clean α-Al2O3(0001) surface, surface Al atom (bonded to 3 O, and to N of the adsorbate; 0.3 Å above the adsorbate-free surface's top heavy atom; one of 2 alike) beside intact adsorbed SiH(NMe2)3, adsorbed at an areal density of 0.73/nm² / HSE06 ΔSCF on r2SCAN+rVV10 geometries (remark: its lab check passed, but had no case like this; its calibration, in a metal, may not carry over) / core-level Al 2p3/2 binding energy (from the vacuum level of the adsorbate-free surface, calibrated to one measured line) 78.29 eV
bare NiAl (110) substrate, surface Al atom (bonded to 2 Ni and Al, and to 2 F and Cl of the adsorbate; 1.5 Å above the adsorbate-free surface's top heavy atom) beside reacted ClF3 (split into Cl (on Al and Ni) and 3 × F (on Al)), adsorbed at an areal density of 1.08/nm² / r2SCAN ΔSCF on r2SCAN+rVV10 geometries (remark: its lab check passed, but had no case like this; its calibration, in a metal, may not carry over; other products may be lower) / core-level Al 2p3/2 binding energy (from the Fermi level, calibrated to one measured line) 73.62 eV
AlN(0001) surface with 3/4 of the topmost Al atoms terminated by NH2 and the remaining 1/4 by NH3, Al atom (bonded to 2 C and Cl, and to N of the surface) of intact adsorbed AlMe2Cl, adsorbed at an areal density of 1.00/nm² / HSE06 ΔSCF on r2SCAN+rVV10 geometries (remark: its lab check passed, but had no case like this; the slab has an unscreened polarization field; the slab's own field lowers the top's lines by roughly 0.55 eV against the substrate's; its calibration, in a metal, may not carry over) / core-level Al 2p3/2 binding energy (from the vacuum level of the adsorbate-free surface, calibrated to one measured line) 77.02 eV
α-cristobalite SiO2(101) with 4.9 Q³ silanols/nm², Al atom (bonded to 3 Br, and to O of the surface) of intact adsorbed AlBr3, adsorbed at an areal density of 0.61/nm² / PBEsol ΔSCF on r2SCAN+rVV10 geometries (remark: its lab check passed, but had no case like this; its calibration, in a metal, may not carry over) / core-level Al 2p3/2 binding energy (from the vacuum level of the adsorbate-free surface, calibrated to one measured line) 80.68 eV
Mo(110)-(2×1) with 0.5 ML of O in threefold hollow sites, Al atom (bonded to 3 Cl, and to O of the surface) of intact adsorbed AlCl3, adsorbed at an areal density of 0.89/nm² / RPBE ΔSCF on r2SCAN+rVV10 geometries (remark: its lab check passed, but had no case like this; its calibration, in a metal, may not carry over; at best metastable, as a reacted form is lower) / core-level Al 2p3/2 binding energy (from the Fermi level, calibrated to one measured line) 74.98 eV
HfO2 (amorphous, 6.7 surface OH per nm²), Al atom (in C4H10Al; bonded to 2 C, and to 2 O of the surface) of the adsorbed product of the step O-H* + AlEt3 → O-AlEt2* + C2H6, adsorbed at an areal density of 0.84/nm² / HSE06 ΔSCF on r2SCAN+rVV10 geometries (remark: its lab check passed, but had no case like this; one small patch, and a learned potential made the glass; its calibration, in a metal, may not carry over; the product may have lower forms) / core-level Al 2p3/2 binding energy (from the vacuum level of the adsorbate-free surface, calibrated to one measured line) 76.99 eV
bare Al(111) surface, surface Al atom (bonded to 7 Al, and to F of the adsorbate; 0.3 Å above the adsorbate-free surface's top heavy atom) beside reacted WF6 (split into F5W (on Al) and F (on Al)), adsorbed at an areal density of 0.91/nm² / RPBE ΔSCF on r2SCAN+rVV10 geometries (remark: its lab check passed, but had no case like this; other products may be lower) / core-level Al 2p3/2 binding energy (from the Fermi level, calibrated to one measured line) 72.90 eV / core-level Al 2p3/2 binding-energy shift (relative to the substrate's own line) 0.26 eV
bare RuAl (110) substrate, surface Al atom (bonded to 6 Ru and 3 Al, and to Cl of the adsorbate; level with the adsorbate-free surface's top heavy atom) beside reacted AlCl3 (split into AlCl2 (on Ru) and Cl (on Al and Ru)), adsorbed at an areal density of 1.00/nm² / PBEsol ΔSCF on r2SCAN+rVV10 geometries (remark: its lab check passed, but had no case like this; its calibration, in a metal, may not carry over; other products may be lower) / core-level Al 2p3/2 binding energy (from the Fermi level, calibrated to one measured line) 72.49 eV
bare Ir(111), Al atom (bonded to 2 C and Cl, and to 3 Ir of the surface) of intact adsorbed AlMe2Cl, coverage 0.98 per nm² / PBEsol ΔSCF on r2SCAN+rVV10 geometries (remark: its lab check passed, but had no case like this; partly dissociated, with a bond stretched by over 18%; its calibration, in a metal, may not carry over) / core-level Al 2p3/2 binding energy (from the Fermi level, calibrated to one measured line) 72.87 eV
β-Si3N4(0001) termination carrying 6.0 NH2 + 6.0 NH per nm², Al atom (in C4H10AlO; bonded to O and C, and to 3 N of the surface) of the adsorbed product of the step N-H* + AlMe2(OiPr) → N-AlMe(OiPr)* + CH4, adsorbed at an areal density of 0.67/nm² / r2SCAN ΔSCF on r2SCAN+rVV10 geometries (remark: its lab check passed, but had no case like this; its calibration, in a metal, may not carry over; the product may have lower forms) / core-level Al 2p3/2 binding energy (from the vacuum level of the adsorbate-free surface, calibrated to one measured line) 77.26 eV
bare MgO(100), Al atom (bonded to 3 Cl, and to O of the surface) of intact adsorbed AlCl3, coverage 0.71 per nm² / r2SCAN ΔSCF on r2SCAN+rVV10 geometries (remark: its lab check passed, but had no case like this; its calibration, in a metal, may not carry over) / core-level Al 2p3/2 binding energy (from the vacuum level of the adsorbate-free surface, calibrated to one measured line) 79.32 eV
Ru(0001), with a quarter layer of O in hcp hollows (2×2), Al atom (bonded to 3 C, and to O of the surface) of intact adsorbed AlEt3, coverage 0.99 per nm² / r2SCAN ΔSCF on r2SCAN+rVV10 geometries (remark: its lab check passed, but had no case like this; its calibration, in a metal, may not carry over) / core-level Al 2p3/2 binding energy (from the Fermi level, calibrated to one measured line) 71.80 eV
gaseous trimethylaluminium dimer (Al2Me6), Al atom (bonded to 4 C; one of 2 alike), free molecule / RPBE ΔSCF on r2SCAN+rVV10 geometries (remark: its lab check passed, but lacked some of these elements; its calibration, in a metal, may not carry over) / core-level Al 2p3/2 binding energy (from the vacuum level, calibrated to one measured line) 78.87 eV